Task: estimate the MACE-MPA-0 (machine-learned potential) result for BaCo2B2 (I4/mmm).
Answer: G_H 47.68 GPa, Young's modulus (Voigt–Reuss–Hill average) 118.6 GPa, elastic constant C11 184.1 GPa, elastic constant C12 17.13 GPa, elastic constant C13 39.54 GPa and elastic constant C33 134.8 GPa

Task: estimate the SevenNet-l3i5 (machine-learned potential) result for TaTiGe (I4/mmm).
Answer: G_H 63.26 GPa, Young's modulus (Voigt–Reuss–Hill average) 170.7 GPa, elastic constant C11 217.2 GPa, elastic constant C12 166.0 GPa, elastic constant C13 157.7 GPa and elastic constant C33 322.6 GPa

Task: estimate the r2SCAN result for CsSbO2 (C2/c).
Answer: G_H 12.83 GPa, Young's modulus (Voigt–Reuss–Hill average) 32.89 GPa, Voigt-Reuss-Hill Poisson ratio ν_VRH 0.282, aggregate compressional wave velocity V_P 2.923 km/s and transverse elastic wave velocity in the polycrystal 1.611 km/s

Task: estimate the r2SCAN result for Sc2GaN3 (P21/m).
Answer: G_H 123.6 GPa, Young's modulus (Voigt–Reuss–Hill average) 311.2 GPa, Voigt-Reuss-Hill Poisson ratio ν_VRH 0.259, aggregate compressional wave velocity V_P 8.581 km/s and transverse elastic wave velocity in the polycrystal 4.896 km/s

Task: estimate the rigid-ion Morse (force field) result for BaSr2CaO4 (Cmmm).
Answer: G_H 42.06 GPa, Young's modulus (Voigt–Reuss–Hill average) 107.1 GPa, Γ-point frequency of the computational cell's topmost phonon branch 478.8 cm⁻¹, energy relative to the composition-weighted average of BaSr3O4 and BaCa3O4 in their Cmmm forms -7.750 meV atom⁻¹, Voigt-Reuss-Hill Poisson ratio ν_VRH 0.274 and aggregate compressional wave velocity V_P 5.132 km/s

Task: estimate the PET-OMat-S (machine-learned potential) result for TiCo4Al3 (I4/mmm).
Answer: G_H 76.76 GPa, Young's modulus (Voigt–Reuss–Hill average) 201.3 GPa, elastic constant C11 316.4 GPa, elastic constant C12 63.99 GPa, elastic constant C13 149.4 GPa and elastic constant C33 238.5 GPa

Q: What does PET-OMat-S (machine-learned potential) give for Zr8Sn3Ge (I4mm)?
A: The G_H is 32.74 GPa, the Young's modulus (Voigt–Reuss–Hill average) is 88.66 GPa, the Γ-point frequency of the computational cell's topmost phonon branch is 241.6 cm⁻¹, the energy relative to the composition-weighted average of Zr2Ge and Zr2Sn in their P4/nmm forms is 13.44 meV atom⁻¹, the Voigt-Reuss-Hill Poisson ratio ν_VRH is 0.354 and the aggregate compressional wave velocity V_P is 4.495 km/s.

Task: estimate the MACE-MPA-0 (machine-learned potential) result for TiRuWN3 (P-6).
Answer: G_H 121.0 GPa, Young's modulus (Voigt–Reuss–Hill average) 317.0 GPa, elastic constant C11 487.7 GPa, elastic constant C12 198.1 GPa, elastic constant C13 139.1 GPa and elastic constant C33 581.6 GPa

Q: What does PET-OMAD-S (machine-learned potential) give for HfNiCuIn (F-43m)?
A: The G_H is 54.78 GPa, the Young's modulus (Voigt–Reuss–Hill average) is 145.3 GPa, the elastic constant C11 is 182.8 GPa, the elastic constant C12 is 118.0 GPa, the elastic constant C44 is 77.91 GPa and the Voigt-Reuss-Hill Poisson ratio ν_VRH is 0.327.

Task: estimate the PET-OMat-S (machine-learned potential) result for NiSbTe (Pmn21).
Answer: G_H 33.86 GPa, Young's modulus (Voigt–Reuss–Hill average) 88.88 GPa, Voigt-Reuss-Hill Poisson ratio ν_VRH 0.313, aggregate compressional wave velocity V_P 4.028 km/s, transverse elastic wave velocity in the polycrystal 2.103 km/s and elastic Debye temperature θ_D 249.0 K

Q: What does PBEsol give for Al3As2Sb (Imm2)?
A: The G_H is 35.61 GPa, the Young's modulus (Voigt–Reuss–Hill average) is 90.32 GPa, the Voigt-Reuss-Hill Poisson ratio ν_VRH is 0.268, the H_V (empirical estimate) is 5.377 GPa and the aggregate compressional wave velocity V_P is 5.344 km/s.

Task: estimate the PBEsol result for LiCa2NS (P4/mmm).
Answer: G_H 50.90 GPa, Young's modulus (Voigt–Reuss–Hill average) 122.1 GPa, elastic constant C11 164.5 GPa, elastic constant C12 35.34 GPa and elastic constant C13 21.36 GPa

Q: What does PBEsol give for Al4AsSb3 (Pmm2)?
A: The G_H is 31.08 GPa, the Young's modulus (Voigt–Reuss–Hill average) is 78.98 GPa, the Γ-point frequency of the computational cell's topmost phonon branch is 346.6 cm⁻¹, the Voigt-Reuss-Hill Poisson ratio ν_VRH is 0.271, the H_V (empirical estimate) is 4.692 GPa and the aggregate compressional wave velocity V_P is 4.886 km/s.

Task: estimate the PET-OMat-S (machine-learned potential) result for GaAlB2P4 (Pm).
Answer: G_H 70.42 GPa, Young's modulus (Voigt–Reuss–Hill average) 172.6 GPa, Voigt-Reuss-Hill Poisson ratio ν_VRH 0.226, H_V (empirical estimate) 10.63 GPa, aggregate compressional wave velocity V_P 7.982 km/s and transverse elastic wave velocity in the polycrystal 4.750 km/s

Q: What does PET-OMat-S (machine-learned potential) give for Ti4Co2Al3Ga3 (I4/mmm)?
A: The G_H is 73.13 GPa, the Young's modulus (Voigt–Reuss–Hill average) is 183.9 GPa, the Γ-point frequency of the computational cell's topmost phonon branch is 339.0 cm⁻¹, the energy relative to the composition-weighted average of Ti2CoAl3 and Ti2CoGa3 in their P4/mmm forms is -1.744 meV atom⁻¹, the Voigt-Reuss-Hill Poisson ratio ν_VRH is 0.258 and the aggregate compressional wave velocity V_P is 6.275 km/s.

Q: What does PBEsol give for Cd4S2SeTe (R3m)?
A: The G_H is 15.35 GPa, the Young's modulus (Voigt–Reuss–Hill average) is 41.93 GPa, the elastic constant C11 is 76.97 GPa, the elastic constant C12 is 41.32 GPa, the elastic constant C13 is 36.74 GPa and the elastic constant C33 is 84.17 GPa.

Q: What does PET-OMAD-S+D3(BJ) (machine-learned potential) give for Pb2CdI6 (P-31m)?
A: The G_H is 7.68 GPa, the Young's modulus (Voigt–Reuss–Hill average) is 20.29 GPa, the elastic constant C11 is 30.99 GPa, the elastic constant C12 is 11.84 GPa, the elastic constant C13 is 13.87 GPa and the elastic constant C33 is 28.35 GPa.

Q: What does PBEsol give for Ga3Al3P4Bi2 (Pmm2)?
A: The G_H is 36.55 GPa, the Young's modulus (Voigt–Reuss–Hill average) is 92.90 GPa, the Voigt-Reuss-Hill Poisson ratio ν_VRH is 0.271, the aggregate compressional wave velocity V_P is 4.869 km/s and the transverse elastic wave velocity in the polycrystal is 2.730 km/s.

Task: estimate the MACE-MPA-0 (machine-learned potential) result for Mg2Y3In (P-3m1).
Answer: G_H 28.83 GPa, Young's modulus (Voigt–Reuss–Hill average) 72.45 GPa, elastic constant C11 99.46 GPa, elastic constant C12 29.42 GPa, elastic constant C13 20.09 GPa and elastic constant C33 108.4 GPa

Task: estimate the PET-OMAD-S (machine-learned potential) result for GaP (P42/mnm).
Answer: G_H 34.80 GPa, Young's modulus (Voigt–Reuss–Hill average) 90.17 GPa, total energy per atom referenced to the zinc-blende (B3) structure 81.50 meV atom⁻¹, Voigt-Reuss-Hill Poisson ratio ν_VRH 0.296, H_V (empirical estimate) 5.255 GPa and aggregate compressional wave velocity V_P 5.511 km/s
In experiments on GaP (F-43m), the shear modulus is 56.5 GPa, the Young's modulus is 140 GPa, the Poisson's ratio is 0.31 (single crystal) and the longitudinal speed of sound is 6.32 km/s (298 K). In experiments on GaP (zincblende, F-43m), the Knoop hardness is 964 kgf/mm².

Q: What does PBEsol give for Ag2GaAlO4 (Pmma)?
A: The G_H is 56.23 GPa, the Young's modulus (Voigt–Reuss–Hill average) is 151.3 GPa, the Voigt-Reuss-Hill Poisson ratio ν_VRH is 0.345, the aggregate compressional wave velocity V_P is 5.905 km/s and the transverse elastic wave velocity in the polycrystal is 2.869 km/s.

Q: What does PET-MAD-S 1.6 (machine-learned potential) give for Rb2ZnH4 (I4/mmm)?
A: The G_H is 13.72 GPa, the Young's modulus (Voigt–Reuss–Hill average) is 33.35 GPa, the elastic constant C11 is 36.89 GPa, the elastic constant C12 is 11.48 GPa, the elastic constant C13 is 11.09 GPa and the elastic constant C33 is 34.98 GPa.

Q: What does PET-OMat-S (machine-learned potential) give for TiAu2Al (P63/mmc)?
A: The G_H is 45.07 GPa, the Young's modulus (Voigt–Reuss–Hill average) is 121.5 GPa, the elastic constant C11 is 198.0 GPa, the elastic constant C12 is 114.6 GPa, the elastic constant C13 is 91.23 GPa and the elastic constant C33 is 210.8 GPa.

Q: What does PBEsol give for Ba3Sr3As4P2 (P-62m)?
A: The G_H is 21.44 GPa, the Young's modulus (Voigt–Reuss–Hill average) is 54.94 GPa, the elastic constant C11 is 66.16 GPa, the elastic constant C12 is 30.04 GPa and the elastic constant C13 is 29.37 GPa.